monoclinic Ca5Cu6O12(120) [P2/c] by r2SCAN => surface energy per unit area 0.83 J/m2
monoclinic ordered Hf0.5Zr1.5Se3(131) [C2/m] by r2SCAN => surface energy per unit area 0.55 J/m2
monoclinic Li4P2O8·4H2O(10-1) [P21/c] by r2SCAN+rVV10 (remark: perhaps lowered by a distortion) => surface energy per unit area 0.42 J/m2
tetragonal Fe5Ga2Si(100) [I4/mmm] by r2SCAN => surface energy per unit area 1.73 J/m2
orthorhombic Nd3Bi7(013) [Immm] by r2SCAN+rVV10 => surface energy per unit area 0.78 J/m2
rhombohedral MgMnTi2O6(0001) [R3] by r2SCAN => surface energy per unit area 1.05 J/m2
stannite Cu2ZnGeSe4(001) [I-42m] by r2SCAN => surface energy per unit area 0.38 J/m2
cubic ordered InAs0.875P0.125(100) [F-43m] by r2SCAN => surface energy per unit area 0.77 J/m2
trigonal MgZr2H6(01-11) [P-3m1] by r2SCAN => surface energy per unit area 1.05 J/m2
ThHg2Sn [Fm-3m], (331) surface by r2SCAN => surface energy per unit area 0.51 J/m2
cubic Ti3Zn2N(211) [P4132] by PBEsol => surface energy per unit area 2.22 J/m2
monoclinic MnFe3Al(011) [P21/c] by r2SCAN => surface energy per unit area 1.95 J/m2
monoclinic Ti3SnO8(10-1) [P2] by r2SCAN => surface energy per unit area 1.36 J/m2
cubic Sc4FeAl3(110) [Im-3m] by r2SCAN => surface energy per unit area 1.41 J/m2
tetragonal MgAl2Te4(101) [I-4] by r2SCAN (remark: may be polar) => surface energy per unit area 0.41 J/m2
AlB2-type MgB2(0001) by r2SCAN => surface energy per unit area 2.09 J/m2
monoclinic YAl3N4(10-1) [Cm] by r2SCAN => surface energy per unit area 1.43 J/m2
MnFeSn4 [I422], (110) surface by r2SCAN => surface energy per unit area 0.71 J/m2
tetragonal Mg3Ni(111) [P42/mnm], NSP calculation by r2SCAN => surface energy per unit area 1.05 J/m2
orthorhombic Y6Ni2Rh(011) [Immm], NSP calculation by r2SCAN => surface energy per unit area 1.10 J/m2
orthorhombic La3GaO6(201) [Cmc21] by r2SCAN => surface energy per unit area 1.10 J/m2
trigonal ordered K1.5Na0.5FeO4(11-20) [P-3m1] by r2SCAN => surface energy per unit area 0.35 J/m2
trigonal Mg2Rh3Bi(01-11) [P-3m1] by r2SCAN => surface energy per unit area 1.33 J/m2
Mn3CoSi4 [R3], (10-11) surface by r2SCAN => surface energy per unit area 1.81 J/m2
La3SnSi [Cmmm], (100) surface by r2SCAN => surface energy per unit area 0.90 J/m2
tetragonal CuHg2AlS4(001) [I-42m] by r2SCAN (remark: may be polar) => surface energy per unit area 1.29 J/m2
orthorhombic Sr2MgP2(130) [Cmc21] by r2SCAN+rVV10 => surface energy per unit area 0.85 J/m2
Sr(OH)Cl [P63mc], (10-10) surface by r2SCAN => surface energy per unit area 0.41 J/m2
monoclinic Al2VO5(10-1) [C2/c] by r2SCAN (remark: may be polar) => surface energy per unit area 1.31 J/m2
monoclinic BaSrSiO4(10-1) [P21/m] by r2SCAN+rVV10 => surface energy per unit area 0.62 J/m2
rhombohedral SnS2(0001) [R-3m] by r2SCAN+rVV10 => surface energy per unit area 0.14 J/m2
chalcopyrite BeSnAs2(102) by r2SCAN => surface energy per unit area 0.87 J/m2